DFT results

According to B3LYP-D4/C-PCM with no outer waters, the [Cd(OH)2(H2O)3] species in an aqueous medium (distorted square-pyramidal geometry, singlet state) has a d(Cd–OH) of 2.116 Å, a shortest Cd–OH2 bond length of 2.443 Å and a longest Cd–water bond distance of 2.519 Å.